First-principles data

MnPd2Ni in P4/mmm, #123 | PBEsol (remark: not the ground state; without LO-TO splitting) | highest optical phonon frequency at Γ: 240 cm-1
C14H8ClNO2 in P212121, at 3 GPa | rVV10 (remark: without LO-TO splitting) | highest optical phonon frequency at Γ: 3171 cm-1
NpAl3 in Pm-3m, +4.5% uniaxial strain along [110] | SevenNet-0 (machine-learned potential) (remark: not the ground state; without LO-TO splitting) | highest optical phonon frequency at Γ: 228 cm-1
LaZn2In in Pmma, #51 | PET-OMat-S (machine-learned potential) (remark: without LO-TO splitting) | highest optical phonon frequency at Γ: 182 cm-1
KRbLa2O4 in P-6m2, #187 | MACE-MPA-0 (machine-learned potential) (remark: without LO-TO splitting) | highest optical phonon frequency at Γ: 467 cm-1
CsRuO3 in P21/c | PBEsol (remark: not the ground state; without LO-TO splitting) | highest optical phonon frequency at Γ: 859 cm-1
KCrF2Cl2 in P4/mmm, #123 | MACE-MPA-0 (machine-learned potential) (remark: not the ground state; without LO-TO splitting) | highest optical phonon frequency at Γ: 439 cm-1
distrontium divanadate in Cmcm, #63 | MACE-MPA-0+D3(BJ) (machine-learned potential) (remark: without LO-TO splitting) | highest optical phonon frequency at Γ: 862 cm-1